Within HSE06-D3(BJ)//r2SCAN+rVV10, dichlorobis(cyclopentadienyl)hafnium adsorbed on amorphous SiO2 with 4.1 OH per nm² (1.45 nm² cell) (remark: not checked against measurements; one patch of a glass that a learned potential made; the reference surface relaxed to a lower form; the slab has a lower form) is found to have a molecular adsorption energy, E(surface + molecule) − E(surface) − E(molecule) of -1.51 eV.